1. hydroxylated monoclinic ZrO2(-111), with 4.5 bridging OH per nm², surface Zr atom (bonded to 6 O, and to N of the adsorbate; 1.4 Å below the adsorbate-free surface's top heavy atom; one of 2 alike) beside intact adsorbed Ti(NMe2)4, coverage 0.75 per nm²: r²SCAN on r²SCAN+rVV10 geometries (remark: a bond of the surface opens) Bader charge of Zr (ground state) 2.64 e, Bader charge of Zr (with the core hole, counting its charge) 2.68 e, range of the initial-state Zr 3d5/2 shifts over the like atoms (highest less lowest) 0.34 eV
2. amorphous Si2N2O terminated with 1.7 NH2, 3.4 OH and 3.4 NH groups per nm², etch step (*NH)2(*O)SiF + HCl(g) → (*NH)(*O)SiClF + *NH2 (HCl breaking the Si-N back bond), at the Si that starts bonded to F at 1.59, O at 1.64, N at 1.69 and N at 1.71 Å, whose 1.71 Å bond breaks, 1.18 nm² cell: RPBE//r²SCAN+rVV10 (remark: not checked against measurements; its edge-sharing tetrahedra may be unusually reactive; one patch of a glass that a learned potential made; one site of one small amorphous model; the surface is metastable, as it has a lower form) reaction energy (from the separated reactants to the product) -0.03 eV
3. nitrogen-vacancy–hydrogen complex near the interface of Al2SiO5-capped GaN(0001), 0.8 Å into the GaN from interface 2, the N face, (000-1), of GaN against Al2SiO5: HSE (remark: one site in one model; its depth differs with its charge; not checked against measurements) binding energy (positive if bound) relative to a free H atom (charge -1 before and after) 2.63 eV, binding energy (positive if bound) relative to a free H atom (charge -2 before and after) 2.66 eV
4. Al(CH3)3Cl(ads) on RuAl(110) with Al/Ru termination: r²SCAN+rVV10//rev-vdW-DF2 (remark: the same calculation in rev-vdW-DF2 missed its lab check; some starts fell apart, so it may be short-lived; the slab's lower magnetic state isn't used) formation energy (against Al(s), CH4(g), HCl(g) and H2(g)) -0.48 eV